Compound	Space group	System	Method	Result
RbCaSbBr6	P312	-	DFT-PBEsol	G_VRH 3.99 GPa; polycrystalline Young's modulus (Hill) 10.66 GPa; C11 22.90 GPa; C12 13.83 GPa; C13 8.15 GPa
rhombohedral HgTl4P4Te	R3m	-	DFT (LDA)	G_VRH 21.61 GPa; polycrystalline Young's modulus (Hill) 57.26 GPa; C11 87.92 GPa; C12 38.57 GPa; C13 34.95 GPa; C33 96.98 GPa
monoclinic ordered Zr0.25Hf0.75Si0.75Ge0.25	Pm	-	PET-OMat-S (machine-learned potential)	G_VRH 82.83 GPa; polycrystalline Young's modulus (Hill) 207.8 GPa; ν_H 0.255; longitudinal wave velocity of the polycrystalline aggregate 5.216 km s⁻¹; aggregate shear-wave velocity V_S 2.993 km s⁻¹; Debye temperature from elastic wave velocities 380.6 K
cubic ordered Mg0.25Cd0.75Te	P-43m	-	PET-OMat-S (machine-learned potential)	G_VRH 12.41 GPa; polycrystalline Young's modulus (Hill) 33.28 GPa; C11 44.70 GPa; C12 29.96 GPa; C44 17.59 GPa; ν_H 0.341
cubic CsAsCl6	F-43m	fixed CsVCl6 cell	DFT-PBEsol	G_VRH 2.72 GPa; polycrystalline Young's modulus (Hill) 7.28 GPa; C11 9.56 GPa; C12 6.65 GPa; C44 4.11 GPa
hexagonal ordered Sr1.5Ca1.5As2Bi	P-62m	-	PET-OMAD-S+D3(BJ) (machine-learned potential)	G_VRH 23.30 GPa; polycrystalline Young's modulus (Hill) 59.34 GPa; C11 66.49 GPa; C12 34.05 GPa; C13 26.06 GPa; C33 88.62 GPa
Sc2Se2Te	Immm	-	PET-OMat-S (machine-learned potential)	G_VRH 27.08 GPa; polycrystalline Young's modulus (Hill) 67.48 GPa; ν_H 0.246; longitudinal wave velocity of the polycrystalline aggregate 4.188 km s⁻¹; aggregate shear-wave velocity V_S 2.431 km s⁻¹; Debye temperature from elastic wave velocities 267.0 K
tetragonal ordered Ge0.125Si0.875	P-4m2	-	DFT-PBEsol	G_VRH 60.55 GPa; polycrystalline Young's modulus (Hill) 148.6 GPa; C11 179.3 GPa; C12 33.07 GPa; C13 60.03 GPa
ZnMg3S4	P-43m	-	WC	G_VRH 15.17 GPa; polycrystalline Young's modulus (Hill) 38.13 GPa; C11 47.94 GPa; C12 15.29 GPa; C44 14.44 GPa
CoCuAl4	C2/m	-	MACE-MPA-0 (machine-learned potential)	G_VRH 39.95 GPa; polycrystalline Young's modulus (Hill) 108.3 GPa; ν_H 0.355; longitudinal wave velocity of the polycrystalline aggregate 6.143 km s⁻¹; aggregate shear-wave velocity V_S 2.910 km s⁻¹; Debye temperature from elastic wave velocities 409.2 K
monoclinic Ba2Ag2S2Se	C2/m	-	MACE-MPA-0+D3(BJ) (machine-learned potential)	G_VRH 17.23 GPa; polycrystalline Young's modulus (Hill) 45.05 GPa; ν_H 0.307; longitudinal wave velocity of the polycrystalline aggregate 3.405 km s⁻¹; aggregate shear-wave velocity V_S 1.796 km s⁻¹; Debye temperature from elastic wave velocities 196.6 K
rhombohedral LaMgPO	R-3m	-	MACE-MPA-0 (machine-learned potential)	G_VRH 48.80 GPa; polycrystalline Young's modulus (Hill) 124.5 GPa; C11 138.1 GPa; C12 64.23 GPa; C13 58.90 GPa; C33 198.2 GPa